Calculated properties

[r²SCAN] Y₂HfPd₉ intermetallic (P4/mmm, tetragonal): 4d-projected local density of states at the Fermi level per eV per yttrium atom = 0.33, 5d-projected local density of states at the Fermi level per eV per hafnium atom = 0.40, 4d-projected local density of states at the Fermi level per eV per palladium atom = 0.067
[r²SCAN] ScFe4Sb12 (Im-3): 3d-projected local density of states at the Fermi level per eV per scandium atom = 0.78, 3d-projected local density of states at the Fermi level per eV per iron atom = 0.40, 5s-projected local density of states at the Fermi level per eV per antimony atom = 0.021, 5p-projected local density of states at the Fermi level per eV per antimony atom = 0.13
[r²SCAN] Hf3CoCu2Al3 (P-62m): 5d-projected local density of states at the Fermi level per eV per hafnium atom = 0.87, 3d-projected local density of states at the Fermi level per eV per cobalt atom = 0.84, 3d-projected local density of states at the Fermi level per eV per copper atom = 0.17, 3p-projected local density of states at the Fermi level per eV per aluminum atom = 0.33
[r²SCAN] Ta₄PtC₂ (tantalum platinum carbide) (Cmcm, orthorhombic): 5d-projected local density of states at the Fermi level per eV per tantalum atom = 0.47, 5d-projected local density of states at the Fermi level per eV per platinum atom = 0.28, 2p-projected local density of states at the Fermi level per eV per carbon atom = 0.079
[r²SCAN] ZrGa2Al (P4/mmm): 4d-projected local density of states at the Fermi level per eV per zirconium atom = 0.66, 4s-projected local density of states at the Fermi level per eV per gallium atom = 0.11, 4p-projected local density of states at the Fermi level per eV per gallium atom = 0.20, 3p-projected local density of states at the Fermi level per eV per aluminum atom = 0.18
[r²SCAN] CePd₂Ga intermetallic (Pnma, orthorhombic): 5d-projected local density of states at the Fermi level per eV per cerium atom = 0.56, 4f-projected local density of states at the Fermi level per eV per cerium atom = 0.93, 4d-projected local density of states at the Fermi level per eV per palladium atom = 0.17, 4s-projected local density of states at the Fermi level per eV per gallium atom = 0.049, 4p-projected local density of states at the Fermi level per eV per gallium atom = 0.57
[r2SCAN+rVV10] Fr₂TlAuCl₆ (francium thallium gold chloride) (Fm-3m, cubic): 6s-projected local density of states at the Fermi level per eV per thallium atom = 0.091, 6p-projected local density of states at the Fermi level per eV per thallium atom = 0.040, 5d-projected local density of states at the Fermi level per eV per gold atom = 1.03, 3p-projected local density of states at the Fermi level per eV per chlorine atom = 0.24
[r²SCAN] Au₂ZnSn intermetallic (P2₁/m, monoclinic): 5d-projected local density of states at the Fermi level per eV per gold atom = 0.081, 3d-projected local density of states at the Fermi level per eV per zinc atom = 0.006, 5s-projected local density of states at the Fermi level per eV per tin atom = 0.080, 5p-projected local density of states at the Fermi level per eV per tin atom = 0.48